* zinc telluride (ZnTe), +2.4% uniaxial strain along [001], other dimensions held: r2SCAN ⟨dNN⟩ 2.668 Å, min. Te–1NN distance 2.668 Å, longest Te–neighbour distance in the first coordination sphere 2.668 Å
* titanium platinum silicide (TiPtSi) (space group F-43m, no. 216), +3% biaxial strain in the (110) plane, other dimensions held: r2SCAN ⟨dNN⟩ 2.576 Å, min. Ti–1NN distance 2.581 Å, longest Ti–neighbour distance in the first coordination sphere 2.605 Å
* cubic TaKO3, +2.4% shear strain between [110] and [001]: PBEsol ⟨dNN⟩ 2.153 Å, min. O–1NN distance 1.993 Å, longest O–neighbour distance in the first coordination sphere 1.993 Å
* Y2Co2RhSn intermetallic (space group C2/m, no. 12), on the lattice of Y2Co2RhGe: PBEsol ⟨dNN⟩ 2.599 Å, Sn-site bond length averaged over the 6 nearest neighbours 2.482 Å
* α-Ti (space group P63/mmc), +1.8% shear strain between [0001] and [11-20]: r2SCAN ⟨dNN⟩ 2.850 Å, min. Ti–1NN distance 2.850 Å, longest Ti–neighbour distance in the first coordination sphere 2.936 Å
* strontium zinc phosphide (SrZnP) (space group C2/m, no. 12), on the lattice of CaZnP: HSE06 ⟨dNN⟩ 2.596 Å, Sr-site bond length averaged over the 9 nearest neighbours 3.073 Å
* K2SnGeBr6 (space group R3), on the lattice of Ag2SnGeBr6: PBEsol ⟨dNN⟩ 2.730 Å, K-site bond length averaged over the 6 nearest neighbours 3.114 Å
* calcium lanthanum selenide (CaLa2Se3) (space group P-3m1, no. 164), on the lattice of BaLa2Se3: r2SCAN ⟨dNN⟩ 3.087 Å, Ca-site bond length averaged over the 6 nearest neighbours 3.103 Å
* HfRuI6 (space group P-31m), +1.5% biaxial strain in the (0001) plane, other dimensions held: HSE06+D3 ⟨dNN⟩ 2.728 Å, min. Ru–1NN distance 2.715 Å, longest Ru–neighbour distance in the first coordination sphere 2.715 Å
* yttrium niobium nitride (YNbN2) (space group P6_3/mmc, no. 194), +4.5% biaxial strain in the (0001) plane, other dimensions held: r2SCAN ⟨dNN⟩ 2.351 Å, min. Nb–1NN distance 2.332 Å, longest Nb–neighbour distance in the first coordination sphere 2.332 Å
* Al3B2As5 (space group R3m, no. 160), on the lattice of Ga3B2As5: r2SCAN ⟨dNN⟩ 2.236 Å, Al-site bond length averaged over the 4 nearest neighbours 2.384 Å
* Hf2V2CN2 (space group Imm2), on the lattice of Hf2Nb2CN2: r2SCAN ⟨dNN⟩ 2.114 Å, first-shell ⟨d⟩ at the V site 2.203 Å